First-principles data

With GGA-PBEsol, we obtain for ZrGeSb (P4/nmm) (on the lattice of TiGeSb) a c-axis resistivity scaling figure of merit (ρ_0λ) of 59.45 10⁻¹⁶ Ω m².
In the lab, Al0.25Ga0.75N (alloy, amorphous) shows an electron mobility of 63.1 cm²/(V s) (film, 4.6e+10 carriers per cm³, Hall mobility, undoped, pulsed laser deposited). With PBEsol on HSE06 bands+SOC, we obtain for ordered Al0.25Ga0.75N (P-43m) an isotropically averaged electron mobility μ_e at 300 K of 1269 cm2/V·s and a p-type carrier mobility at 300 K (orientational average) of 52.05 cm2/V·s.